BaTiF6 (11-20) with a CsH (100) overlayer / r2SCAN+rVV10 / work of interfacial separation: 0.20 J/m2 / shortest distance across the interface: 2.99 angstrom / dipole-induced potential shift at the interface: -1.24 eV
CuAu (101) on SnO2-terminated cubic perovskite-structured BaSnO3 (001) / r2SCAN+rVV10 (remark: this method failed a lab check: a work of adhesion's change between two substrates) / work of separation (WoS): 1.50 J/m2 / work of adhesion (capped at twice the metal surface energy): 1.50 J/m2 / wetting angle θ: 86 degrees
Cu (001) on WC-terminated ζ-Fe2N-structured W2C (110) / r2SCAN+rVV10 / work of separation (WoS): 3.32 J/m2 / work of adhesion (capped at twice the metal surface energy): 3.32 J/m2 / wetting angle θ: 50 degrees / interface distance d_int: 1.45 angstrom
PbS (110) with a Ti5Si3 (10-10) overlayer / r2SCAN+rVV10 (remark: this method failed a lab check: work of separation) / work of interfacial separation: 2.58 J/m2
Bi2Te3 (0001) with a Pr2O2S (0001) overlayer / r2SCAN+rVV10 / work of interfacial separation: 0.29 J/m2 / shortest distance across the interface: 3.25 angstrom / dipole-induced potential shift at the interface: 0.05 eV
Zr3O (11-23) with an Ag2F (01-11) overlayer / r2SCAN+rVV10 / work of interfacial separation: 3.47 J/m2 / shortest distance across the interface: 2.08 angstrom / work function difference (Ag2F minus Zr3O): 0.81 eV
C2/m NbAs2(001) on Pm-3m Ba3SnO(110) / r2SCAN+rVV10 / work of interfacial separation: 1.98 J/m2 / shortest distance across the interface: 2.69 angstrom / work function difference (NbAs2 minus Ba3SnO): 3.54 eV
Pm-3m LaAlO3(100) on Fdd2 Ag2O3(010) / r2SCAN+rVV10 / work of interfacial separation: 1.94 J/m2 / shortest distance across the interface: 1.85 angstrom / dipole-induced potential shift at the interface: -0.16 eV
P63/mmc MnSb(10-11) on F-43m AlSb(110) / r2SCAN+rVV10 (remark: this method failed a lab check: work of separation) / work of interfacial separation: 1.04 J/m2
Cu (001) on C40-structured TaSi2 (11−21) / r2SCAN+rVV10 / work of separation (WoS): 3.21 J/m2 / work of adhesion (capped at twice the metal surface energy): 3.21 J/m2 / wetting angle θ: 54 degrees / interface distance d_int: 1.65 angstrom
Ba2SnO4 (001) with a CaHCl (001) overlayer / r2SCAN+rVV10 / work of interfacial separation: 0.25 J/m2 / shortest distance across the interface: 3.30 angstrom / dipole-induced potential shift at the interface: -0.02 eV
HfGeO4 (001) with a TiN (100) overlayer / r2SCAN+rVV10 (remark: this method failed a lab check: work of separation) / work of interfacial separation: 1.23 J/m2
cubic GaN (111)A with a Mg (0001) overlayer / r2SCAN+rVV10 (remark: this method failed a lab check: work of separation) / work of interfacial separation: 2.89 J/m2
F-43m CuBr(110) on I-42d CuGaSe2(110) / r2SCAN+rVV10 / work of separation (WoS): 0.65 J/m2 / minimum film–substrate interatomic distance: 2.31 angstrom / dipole-induced energy shift at the interface: 0.02 eV
NaTmS2 (10-14) with a Ca3PN (110) overlayer / r2SCAN+rVV10 / work of interfacial separation: 0.91 J/m2 / shortest distance across the interface: 2.13 angstrom / dipole-induced potential shift at the interface: -1.27 eV
AlInP2 (001) [zincblende (100)] with an Ag2ZnSnS4 (001) overlayer / r2SCAN+rVV10 / work of interfacial separation: 1.39 J/m2 / shortest distance across the interface: 2.42 angstrom / dipole-induced potential shift at the interface: -0.40 eV
cubic CdS (100) with a HfSi2 (010) overlayer / r2SCAN+rVV10 (remark: this method failed a lab check: work of separation) / work of interfacial separation: 2.10 J/m2
Ca (001) on C (0001) (graphite type) / r2SCAN+rVV10 (remark: this method failed its lab check) / work of separation (WoS): 0.83 J/m2 / work of adhesion (capped at twice the metal surface energy): 0.83 J/m2 / wetting angle θ: 59 degrees
AgMg(110) on Ti-ended Ti5Si3(10−11) (Mn5Si3 structure) / r2SCAN+rVV10 / work of separation (WoS): 2.32 J/m2 / work of adhesion (capped at twice the metal surface energy): 2.18 J/m2 / wetting angle θ: 0 degrees / interface distance d_int: 1.87 angstrom
BiScO3 (010) with a Pb2O3 (100) overlayer / r2SCAN+rVV10 / work of interfacial separation: 0.82 J/m2 / shortest distance across the interface: 2.15 angstrom / dipole-induced potential shift at the interface: 0.29 eV
CoO (100) with a Pb (110) overlayer / r2SCAN+rVV10 (remark: this method failed a lab check: work of separation) / work of interfacial separation: 0.68 J/m2
Sr (111) on α-MoB-structured WB (112) / r2SCAN+rVV10 / work of separation (WoS): 2.14 J/m2 / work of adhesion (capped at twice the metal surface energy): 0.86 J/m2 / wetting angle θ: 0 degrees / interface distance d_int: 2.35 angstrom
LiGa (100) with a Mo3Ge (100) overlayer / r2SCAN+rVV10 / work of interfacial separation: 2.94 J/m2 / shortest distance across the interface: 2.48 angstrom / work function difference (Mo3Ge minus LiGa): 0.29 eV
Imma Zn2SnO4(001) [spinel (100)] on Fm-3m MnO(100) / r2SCAN+rVV10 / work of interfacial separation: 2.14 J/m2 / shortest distance across the interface: 2.10 angstrom / dipole-induced potential shift at the interface: 0.67 eV